GeMgP2 (I-42d, no. 122), (110) facet, P-terminated, with MgGe beneath, from the bulk band edges by r2SCAN => electron affinity 3.8 eV
MgO4V2 (I4_1/a, no. 88), (110) facet, terminated by a half layer of Mg, with V2O4, pattern: 2 of 2 that end so beneath, from the bulk band edges by HSE06 => electron affinity 2.2 eV
Gd3La5O12 (P1, no. 1), (001) facet, La3GdO6-terminated, with LaO2 and La2O beneath, from the bulk band edges by HSE06 => electron affinity 0.2 eV
C9H11ClCuN6 (Pmn2_1, no. 31), (100) facet, H-terminated, with H, CN, 2 C, 2 H, N and CuC3N2H3Cl beneath, from the bulk band edges by r²SCAN+rVV10 => electron affinity 0.7 eV
Zr3TiO8 (I-42m), (101) surface, ending in O over Zr, from the bulk band edges by r2SCAN => electron affinity 2.8 eV
brownmillerite-type In2O5Sr2, (010) facet, terminated by a half layer of O, with O beneath, from the bulk band edges by r2SCAN => electron affinity 4.2 eV
Ca3Mo2O7 (Cc, no. 9), (100) facet, O-terminated, with Ca beneath, from the bulk band edges by r²SCAN+U => electron affinity 1.6 eV
monoclinic AgCNS, (10-1) facet, S-terminated, with C beneath, from the bulk band edges by r2SCAN => electron affinity 3.2 eV
AgBa8Bi5 (I-4, no. 82), (100) facet, terminated by a half layer of AgBi, with 2 Ba beneath, from the bulk band edges by HSE06 => electron affinity 2.4 eV
CsI4 (P21/c), (001) surface, ending in CsI over I, from the bulk band edges by HSE06 => electron affinity 3.4 eV
AlCrO6Ta (P4_2nm, no. 102), (110) facet, terminated by 3 O, with Al2Cr2Ta2O6 beneath, from the bulk band edges by HSE06 => electron affinity 6.1 eV
half-Heusler PdSbY, (100) facet, terminated by a half layer of Pd, with YSb beneath, from the bulk band edges by HSE06 => electron affinity 3.2 eV
alpha-Mg2O4Si, (100) facet, Mg-terminated, with 2 O beneath, from the bulk band edges by HSE06 => electron affinity 0.0 eV
wurtz-stannite Cu2S4SiZn, (110) facet, ZnS-terminated, with CuS beneath, from the bulk band edges by HSE06 => electron affinity 3.0 eV
SnC2O4 (C2/c), (10-1) surface, ending in O over O and C, from the bulk band edges by r²SCAN+rVV10 => electron affinity 4.3 eV
tetragonal AsFeLaO, (113) facet, terminated by a half layer of Fe2As2, with La, 2 O, La, Fe2As2 and La beneath, from the bulk band edges by r2SCAN => electron affinity 3.1 eV